First-principles data

compound, space group, functional, formation energy per atom [eV/atom]
K2CoMnS4 (potassium cobalt manganese sulfide), "P2/m, #10", r2SCAN, -0.92
NaCoS2 (sodium cobalt sulfide), "Pna21, #33", r²SCAN+rVV10, -0.68